We ran PBEsol on r2SCAN geometries on the recoil ejection of Cl from the surface of pristine Si(100) in the p(2×2) buckled-dimer reconstruction after an uptake of 1.7 Cl atoms nm⁻² (T = 0 K, cell area A = 1.18 nm², outward recoil ⊥ surface, outermost Cl bound to 1 surface Si) (remark: the same calculation in r2SCAN missed its lab check on differences between elements' cohesive energies) and found that its frozen-atom removal energy (to take neutral Cl far away with every atom frozen) is 4.35 eV.